DFT results

* cluster of 4 Zn atoms on Rh(111), most favorable lying-down configuration: DFT (PBEsol) r_min(Zn-Zn) within the cluster 2.65 Å, d_min(Rh_surf) 2.48 Å, total Bader charge of the cluster 0.98 e, net Hirshfeld spin moment of the cluster 0.0 μ_B, binding energy of the cluster to the surface, relative to the free cluster in the same frozen geometry (positive if bound) 7.64 eV
* a 6-atom Zn cluster on Ta(110), lowest heaped or upright form: r²SCAN+rVV10 r_min(Zn-Zn) within the cluster 2.45 Å, d_min(Ta_surf) 2.64 Å, total Bader charge of the cluster -1.32 e, net Hirshfeld spin moment of the cluster 0.0 μ_B, binding energy of the cluster to the surface, relative to the free cluster in the same frozen geometry (positive if bound) 10.06 eV